{"compound": "aqueous oxidation of the Si-Si bond of SiF3-SiH2PH2 (a cluster model of phosphorus-doped silicon) by H2O2", "system": "3 further explicit waters, etchant at 1 mol/L, multistep oxidation", "method": "ωB97M-V/C-PCM//B3LYP-D4", "remark": "this method missed its lab check", "Gibbs free energy of the reactant complex relative to the separated reactants at 25 °C [kJ/mol]": 27.8, "Gibbs free energy of the first transition state (Si-O bond formation) relative to the separated reactants at 25 °C [kJ/mol]": 38.0, "Gibbs free energy of the first intermediate (adduct) relative to the separated reactants at 25 °C [kJ/mol]": 36.3, "Gibbs free energy of the second intermediate (adduct) relative to the separated reactants at 25 °C [kJ/mol]": 46.1, "Gibbs free energy of TS3 relative to separated reactants, Si-O formation with Si-Si and O-O cleavage and H transfer, at 25 °C [kJ/mol]": 66.7, "Gibbs free energy of the product complex relative to the separated reactants at 25 °C [kJ/mol]": -514.5}
{"compound": "Si–N bond-breaking reaction of Si(OH)3-NHSi(OH)3 (a cluster representing silicon nitride) with HF and HCl in water", "system": "3 further explicit waters, etchant at 1 mol/L, its parts already together, associative path", "method": "PBE0-D3(BJ)/SMD//B3LYP-D4", "remark": "this method missed its lab check", "Gibbs free energy of the reactant complex relative to the separated reactants at 25 °C [kJ/mol]": 4.5, "Gibbs free energy difference ΔG at 25 °C of transition state 1 (Si-F formation accompanied by H transfer) with respect to the sum of the isolated reactants [kJ/mol]": 16.6, "free energy of the adduct intermediate relative to the isolated reactants at 25 °C [kJ/mol]": -29.0, "Gibbs free energy of TS2 (Si–N bond cleavage) relative to the separated reactants at 25 °C [kJ/mol]": -15.6, "Gibbs free energy of the product complex relative to the separated reactants at 25 °C [kJ/mol]": -78.3}
{"compound": "aqueous oxidation of the Ge-Si bond of Ge(OH)-Si at a corner of a ten-atom cage cut from silicon and capped with H, as on a (111) face, with Si elsewhere (a cluster model of SiGe) by HO2⁻", "system": "3 further explicit waters, etchant at 1 mol/L, multistep oxidation", "method": "ωB97M-V/SMD//B3LYP-D4", "remark": "this method missed its lab check", "Gibbs free energy of the reactant complex relative to the separated reactants at 25 °C [kJ/mol]": 8.4, "Gibbs free energy of the first transition state (Si-O bond formation) relative to the separated reactants at 25 °C [kJ/mol]": 29.5, "G(intermediate) − G(separated reactants) with the bond still intact at 25 °C [kJ/mol]": -4.0, "Gibbs energy of the second transition state relative to the separated reactants (Ge-O forms, Ge-Si breaks and O-O breaks, 25 °C) [kJ/mol]": 26.5, "Gibbs free energy of the product complex relative to the separated reactants at 25 °C [kJ/mol]": -416.3}
{"compound": "breaking of the Si–O bond by aqueous H3PO4 in a Si(OH)3-OSi(NH2)3 cluster representing silicon oxynitride", "system": "3 further explicit waters, etchant at 1 mol/L, associative path", "method": "r2SCAN-D4/SMD//B3LYP-D4", "remark": "this method missed its lab check", "Gibbs free energy of the reactant complex relative to the separated reactants at 25 °C [kJ/mol]": -33.8, "Gibbs free energy of the first transition state (Si-O bond formation) relative to the separated reactants at 25 °C [kJ/mol]": 15.3, "free energy of the adduct intermediate relative to the isolated reactants at 25 °C [kJ/mol]": 5.1, "ΔG‡ of TS2 (Si–O scission with 2 H transfers, 25 °C) measured from the separated reactants [kJ/mol]": 29.3, "Gibbs free energy of the product complex relative to the separated reactants at 25 °C [kJ/mol]": -23.2}
{"compound": "the aqueous oxidation of the Si-Si bond of SiHF-Si on an edge of a ten-atom cage cut from silicon and capped with H, as on a (100) face (a cluster model of silicon) by ClO⁻", "system": "3 further explicit waters, etchant at 1 mol/L, multistep oxidation", "method": "r2SCAN-D4/SMD//B3LYP-D4", "remark": "this method missed its lab check", "Gibbs free energy of the reactant complex relative to the separated reactants at 25 °C [kJ/mol]": 30.4, "Gibbs free energy of the first transition state (Si-O bond formation) relative to the separated reactants at 25 °C [kJ/mol]": 39.9, "free energy of the adduct intermediate relative to the isolated reactants at 25 °C [kJ/mol]": -4.9, "Gibbs energy of the second transition state relative to the separated reactants (Si-O forms, Si-Si breaks and O-Cl breaks, 25 °C) [kJ/mol]": -5.5, "Gibbs free energy of the product complex relative to the separated reactants at 25 °C [kJ/mol]": -445.4}
{"compound": "Ta-O bond-breaking step in wet etching of Ta2O5 (modeled by the TaO(OH)2-OTaO(OH)2 cluster) by liquid water", "system": "2 further explicit waters, in pure water, hydrolysis", "method": "ωB97M-V/C-PCM//B3LYP-D4", "remark": "this method missed its lab check; includes the metal's uptake of water; the metal may hold too few waters; forms with a further bridge, which can be much lower, were left out", "Gibbs free energy of the reactant complex relative to the separated reactants at 25 °C [kJ/mol]": -106.4, "Gibbs free energy of the product complex relative to the separated reactants at 25 °C [kJ/mol]": -34.4}
{"compound": "aqueous-phase scission of the indium–phosphorus bond in In(OH)2(H2O)-PH2 (a molecular model for InP) by the OH⁻ ion", "system": "1 further explicit water, etchant at 1 mol/L, hydrolysis", "method": "ωB97M-V/SMD//B3LYP-D4", "remark": "this method missed its lab check; includes the metal's uptake of water; the metal may hold too few waters; with so few waters the separated reactants lie too high, so the etchant seems too reactive", "Gibbs free energy of the reactant complex relative to the separated reactants at 25 °C [kJ/mol]": -53.3, "Gibbs energy of the first transition state relative to the separated reactants, In-P breaks, 25 °C [kJ/mol]": 51.0, "ΔG_INT relative to infinitely separated reactants (bond cleaved, no new group besides water bound to the metal), 25 °C [kJ/mol]": 40.8, "ΔG‡(TS2, H transfer) measured from the separated reactants at 25 °C [kJ/mol]": 44.5, "Gibbs free energy of the product complex relative to the separated reactants at 25 °C [kJ/mol]": -26.6}
{"compound": "the aqueous oxidation of the Si-Si bond of Si(SiH3)(OH)2-SiH3 (a cluster model of silicon) by HO2⁻", "system": "1 further explicit water, etchant at 1 mol/L, multistep oxidation", "method": "PBE0-D3(BJ)/SMD//B3LYP-D4", "remark": "this method missed its lab check; with so few waters the separated reactants lie too high, so the etchant seems too reactive", "Gibbs free energy of the reactant complex relative to the separated reactants at 25 °C [kJ/mol]": -15.1, "free energy of the adduct intermediate relative to the isolated reactants at 25 °C [kJ/mol]": -4.8, "ΔG‡ of TS2 for Si–O formation with Si–Si cleavage, O–O cleavage and H transfer at 25 °C, measured from the separated reactants [kJ/mol]": -2.3, "Gibbs free energy of the product complex relative to the separated reactants at 25 °C [kJ/mol]": -535.3}
{"compound": "HF2⁻-mediated Si–Ge bond breaking with NH4⁺ participation in the SiGe model compound Si(OH)3-GeH3 in water", "system": "3 further explicit waters, etchant at 1 mol/L, its parts already together, associative path", "method": "ωB97M-V/C-PCM//B3LYP-D4", "remark": "this method missed its lab check", "Gibbs free energy of the reactant complex relative to the separated reactants at 25 °C [kJ/mol]": 7.6, "Gibbs free energy of the first transition state (Si-F bond formation) relative to the separated reactants at 25 °C [kJ/mol]": 49.3, "Gibbs free energy of the first intermediate (adduct) relative to the separated reactants at 25 °C [kJ/mol]": 27.5, "Gibbs free energy of TS2 (Si–Ge bond cleavage) relative to the separated reactants at 25 °C [kJ/mol]": 36.2, "free energy of intermediate 2, with the bond cleaved and a new group on the centre, relative to the isolated reactants at 25 °C [kJ/mol]": 21.1, "ΔG(separated reactants → TS3) at 25 °C with 2 H transfers in TS3 [kJ/mol]": 32.8}
{"compound": "Nb-N cleavage by aqueous HF2⁻ etchant on surface-oxidized Nb nitride (surface cluster model NbO(OH)2-NHNbO(OH)2)", "system": "3 further explicit waters, etchant at 1 mol/L, a path on which the metal first binds the new group", "method": "ωB97M-V/C-PCM//B3LYP-D4", "remark": "this method missed its lab check; includes the metal's uptake of water; the metal may hold too few waters; forms with a further bridge, which can be much lower, were left out", "Gibbs free energy of the reactant complex relative to the separated reactants at 25 °C [kJ/mol]": -100.9, "Gibbs free energy of the first transition state (Nb-F bond formation) relative to the separated reactants at 25 °C [kJ/mol]": -87.7, "Gibbs free energy of the first intermediate (bond intact, new non-water ligand on the metal) relative to the separated reactants at 25 °C [kJ/mol]": -140.6, "ΔG(separated reactants → Int2) at 25 °C, with the bond still intact and a new ligand other than water on the metal [kJ/mol]": -166.6, "Gibbs free energy of the product complex relative to the separated reactants at 25 °C [kJ/mol]": -220.2}
{"compound": "Si–O bond scission in Si(OH)2F-OSi(OH)3, a molecular model of SiO2, via acidic hydrolysis with H3O⁺ in water", "system": "2 further explicit waters, etchant at 1 mol/L, associative path", "method": "PBE0-D3(BJ)/SMD//B3LYP-D4", "remark": "this method missed its lab check; probably too high, as the hydronium must stay beside the bond", "Gibbs free energy of the reactant complex relative to the separated reactants at 25 °C [kJ/mol]": 15.8, "Gibbs free energy of the first transition state (Si-O bond formation) relative to the separated reactants at 25 °C [kJ/mol]": 57.6, "Gibbs free energy of the first intermediate (adduct) relative to the separated reactants at 25 °C [kJ/mol]": 52.5, "ΔG‡(TS2, H transfer) measured from the separated reactants at 25 °C [kJ/mol]": 83.8, "Gibbs free energy of the second intermediate (adduct) relative to the separated reactants at 25 °C [kJ/mol]": 80.9, "Gibbs free energy of the product complex relative to the separated reactants at 25 °C [kJ/mol]": 41.6}
{"compound": "aqueous H2O2 oxidation of Si–H in Si(SiH3)2(OH)-H with F⁻ present, a cluster model of Si", "system": "3 further explicit waters, etchant at 1 mol/L, its parts already together, multistep oxidation", "method": "PBE0-D3(BJ)/SMD//B3LYP-D4", "remark": "this method missed its lab check", "Gibbs free energy of the reactant complex relative to the separated reactants at 25 °C [kJ/mol]": 8.4, "free energy of the adduct intermediate relative to the isolated reactants at 25 °C [kJ/mol]": 48.6, "Gibbs free energy of TS2 (H–O formation, Si–H and O–O cleavage, H transfer) relative to the separated reactants at 25 °C [kJ/mol]": 79.1, "Gibbs free energy of the product complex relative to the separated reactants at 25 °C [kJ/mol]": -420.2}